Simulation summary

Compound; Symmetry; System; Method; Remark; Electronic density of states near the Fermi level (within about 0.4 eV) [states/eV per atom]
ordered Hf0.5Zr0.5N; P4/nmm; Sn substitutional on Hf (SnHf) (site 1 of 2), 25% Sn doping; PBE+SOC; -; 0.276
Ge2 Pt1 Zr1; Pmn21; -; optB88-vdW; -; 0.409
Nb1 S1 Se3 W1; Pm; Cl substitutional on Se (ClSe) (site 1 of 6), 16.7% Cl doping; PBE+D3(BJ); doubtful; 0.273
Al1 Mg3 Pt2; Fd-3m; neutral Al monovacancy (VAl), supercell of 24 atoms; r2SCAN; -; 0.372